Calculated properties

Q: What does DD-r2SCAN give for the H$_{i}$–N$_{i}$ pair in monoclinic HfO$_{2}$ (P2$_{1}$/c) (net spin 1 μB at charge +1 and 0 μB at charge 0, in a metastable form at charge +1) (remark: one charge is never the lowest (negative U))?
A: The ΔQ in the one-dimensional configuration coordinate diagram (+1/0) is 4.41 amu^½ Å and the peak atomic displacement for the +1/0 charge-state pair is 0.48 Å.